Formula & Space group & Theory & Result \\
\hline
Ca(SCN)$_2$·4H$_2$O & P3$_2$21 & r²SCAN with spin–orbit coupling & electronic band gap at the r2SCAN+SOC level 4.88 eV \\
Ag$_3$Mn$_3$VS$_8$ & R$\bar{3}$m & r²SCAN & V/N 18 Å³/atom \\
ZrTiNi & Pnma & r²SCAN & principal EFG component V$_{zz}$ at the Zr site -4.68 ×10²¹ V/m²; asymmetry parameter of the electric field gradient at Zr 0.48; Zr NQCC (absolute value) 19.9 MHz; max. NQR freq. (Zr) 5.74 MHz; principal EFG component V$_{zz}$ at the Ti site 1.07 ×10²¹ V/m²; asymmetry parameter of the electric field gradient at Ti 0.88 \\
Rb$_2$CdZn$_2$S$_4$ & C2/m & r²SCAN+rVV10 & E$_f$ -1.1 eV atom⁻¹ \\
PbMgCdF$_6$ & P$\bar{3}$1c & r²SCAN & electron effective mass m* 0.69 m0 \\
Zr4TiZn3 & P4/mmm & r²SCAN & E$_f$ -0.2 eV atom⁻¹ \\
NbRhPdAu & I$\bar{4}$m2 & r²SCAN & interband ε$_2$ averaged over 800–2500 nm 23 \\
Rb$_2$Mg$_5$Tl$_3$ & I4/mmm & r²SCAN & λ at the reflectance dip 490 nm; reflectivity at the dip wavelength 56 % \\
FeCu$_4$ & R$\bar{3}$m & r²SCAN & V/N 12 Å³/atom \\
CuAg2Au & P4/nmm & r²SCAN & ε$_2$^inter(3 eV) 5.1; ε$_2$^inter(5 eV) 4.4 \\
RbNiUS3 & Cmcm & r²SCAN & site-resolved magnetic moment (Ni) -0.72 Bohr magnetons; site-resolved magnetic moment (U) 1.74 Bohr magnetons \\
Cu$_2$NiTi$_3$(PO$_4$)$_6$ & P1 & r²SCAN+U & effective electron mass at 13° to the a direction 4.7 m0; electron effective mass at 18° from [110] 14 m0 \\
Y$_3$Rh$_2$IrZn$_3$ & P$\bar{6}$2m & r²SCAN & ⟨V$_{Bader}$⟩(Y) 15.1 Å³; ⟨V$_{Bader}$⟩(Rh) 25.7 Å³; ⟨V$_{Bader}$⟩(Ir) 24.8 Å³; ⟨V$_{Bader}$⟩(Zn) 15.9 Å³ \\
AuInZrTe$_3$ & Cmcm & r²SCAN+rVV10 & computed electronic band gap 0.0 eV \\
Y3O2(SeO3)2Cl & Pnma & r²SCAN & V/N 16 Å³/atom \\
Ca$_3$Ni$_2$Al$_2$ & Pbcm & r²SCAN & V/N 22 Å³/atom \\
CsNaVSe3 & Cmcm & r²SCAN+rVV10 & V/N 29 Å³/atom \\
Cu$_2$HgGeSe$_2$S$_2$ & Fmm2 & r²SCAN shifted to the HSE06 gap & index of refraction along a at a wavelength of 589 nm 3.39; n$_b$(589 nm) 3.48; n$_c$(589 nm) 3.62 \\
Ca$_2$Ru$_3$B$_5$ & C2 & r²SCAN & E$_f$ -0.5 eV atom⁻¹ \\
CoMn2Ti3(PO4)6 & P1 & r²SCAN+U & V/N 12 Å³/atom \\
HfZr2NiRh2In3 & Amm2 & r²SCAN & V/N 18 Å³/atom \\
Cs3MnS3 & Cmce & r²SCAN+rVV10 & E$_f$ -1.3 eV atom⁻¹ \\
SrPt$_3$Ge$_2$ & C2/m & HSE06 & computed electronic band gap 0.0 eV \\
Zr$_2$Pd$_3$Cu$_4$ & C2/m & r²SCAN & principal EFG component V$_{zz}$ at the Zr site 4.07 ×10²¹ V/m²; asymmetry parameter of the electric field gradient at Zr 0.12; Zr NQCC (absolute value) 17.3 MHz; max. NQR freq. (Zr) 5.18 MHz \\